Computed values

SiC₂P₄ (space group Pn-3m); MS0; theoretical electronic band gap 0.0 eV
Sr₂Sb₂O₂S₃ (space group C2/m), (001) plane strained biaxially by +2.4%; PBEsol (remark: doubtful); average electronic part of the relative permittivity 9.108; n∞ (orientational average) 3.018
BaSr2LaO4 (space group Cm); r2SCAN; theoretical electronic band gap 0.0 eV
CdInIr₂ (space group P4/mmm); MS2; mean density of states in a window of roughly ±0.2 eV centred on EF 0.282 states/eV per atom; mean Fermi velocity ⟨vF⟩ 8.191 10⁵ m/s
W₄Ti (space group R-3m), in the unit cell of TiTa₄; r2SCAN; theoretical electronic band gap 0.0 eV
SnCd₄SSe₄ (space group R3m); r2SCAN; V/N 23 Å³ per atom
Mn₃FeB₂ (space group Fmm2); r2SCAN; cell parameter a 4.027 Å; cell length b 7.002 Å; lattice parameter c 7.225 Å; calculated density 7.899 g cm⁻³; avg. NN distance rNN 2.102 Å; smallest first-neighbour distance of manganese 2.135 Å
AuZrMgLi (space group F-43m); PBEsol; V/N 17 Å³ per atom
Cu₃Ru (space group Pmmm), in the unit cell of RuIr₃; HSE06; theoretical electronic band gap 0.0 eV
Sn₄RuMn (space group I422); mBEEF; mean density of states in a window of roughly ±0.4 eV centred on EF 0.480 states/eV per atom; spin polarization ratio near the Fermi energy -20.16 %; maximum atom-resolved spin moment 3.478 μ_B
RbLi₂PSeS₃ (space group Cm); r2SCAN+D4; theoretical electronic band gap 2.5 eV
Nb₂ZrCN₂ (space group I4/mmm); r2SCAN+D3(BJ)+SOC; V/N 11 Å³ per atom
MgZrSc₂ (space group Pmmm); LDA (remark: doubtful: the average over energy may be far from the value at the Fermi level itself, and can even change the other way); mean density of states in a window of roughly ±0.2 eV centred on EF 1.477 states/eV per atom
Te₄AsP₃Se₂ (space group Cm); rVV10; V/N 27 Å³ per atom
GaYH₆ (space group R-3m), (0001) plane strained biaxially by +2%; SCAN+rVV10; mean density of states in a window of roughly ±0.2 eV centred on EF 0.069 states/eV per atom; E(ε) − E(0) 3.226 meV/atom; avg. in-plane stress (+ = tension) 3.525 GPa
PbNiIrCd (space group F-43m); HSE06; V/N 17 Å³ per atom
HSe (space group P-1); PBEsol; calculated density 3.773 g cm⁻³; avg. NN distance rNN 1.494 Å; cell parameter a 3.930 Å; cell length b 3.975 Å; lattice parameter c 5.071 Å; mean bond length between the H site and its 5 nearest neighbours 2.593 Å
SiGeSb (space group P-3m1); PBEsol (remark: doubtful: it relaxed to a cell whose proportions differ from the given one's by over 8%); enthalpy of formation 0.3 eV per atom
BiLaO₂I₂ (space group P4mm); HSE06+D3(BJ); enthalpy of formation -2.2 eV per atom
In4AlN5 (space group I-4m2); HSE06; enthalpy of formation -0.2 eV per atom
MnCuYGe₂ (space group I-4m2); PBEsol; mean density of states in a window of roughly ±0.2 eV centred on EF 0.527 states/eV per atom; spin polarization ratio near the Fermi energy -26.09 %; maximum atom-resolved spin moment 2.779 μ_B
NbO₂F (space group Cc); LDA; V/N 13 Å³ per atom
AlZr₂N (space group C2/m); HSE06; theoretical electronic band gap 0.0 eV
Zn₂HgMgTe₄ (space group P3m1), (0001) plane strained biaxially by -3%; HSE06; V/N 30 Å³ per atom
Mg₈BaAs₆ (space group R-3); PBEsol; c13 26.37 GPa; c33 84.54 GPa; c44 26.49 GPa; polycrystalline Poisson's ratio ν (Hill average) 0.280; longitudinal wave velocity of the polycrystalline aggregate 4.735 km/s; vt (polycrystal) 2.617 km/s
MgP₂ (space group Pna2₁); PBEsol (remark: without LO-TO splitting); top zone-centre optical mode 463 cm⁻¹
ZrTiGe (space group P4/nmm); PBEsol; bulk resistivity at room temperature 41 μΩ cm
GaZn₂CuTe₄ (space group I-42m), (100) plane strained biaxially by +0.8%; MACE-MPA-0 (machine-learned potential); V/N 29 Å³ per atom
NaLaHfSnO6 (space group R3); r2SCAN; static relative permittivity 44
GaNb₂C MAX phase (space group P6₃/mmc), (11-20) plane strained biaxially by +1.2%; PBEsol; lowest ω_opt(Γ) (< 0 if imaginary) 79.54 cm⁻¹
Al₄Ni₂TaTi (space group Pmm2), uniaxially strained by -1% along [001]; HSE03+SOC; V/N 14 Å³ per atom
Hg3As2I2 (space group C2/m), at 2 GPa; HSE06+D3(BJ); V/N 28 Å³ per atom